AM05 predicts that Ag2FBr in Amm2 (pressurized to 8 GPa) has a density of states within about 0.2 eV of the Fermi energy of 0.030 states/eV per atom.
PBE gives ZnCuSrGe2 in I-4m2 (ε_biax = +1.5% in the (001) plane, all other strains zero) a density of states within about 0.2 eV of the Fermi energy of 0.259 states/eV per atom, a strain energy per atom of 3.951 meV/atom and an average in-plane stress (tensile positive) of 2.041 GPa.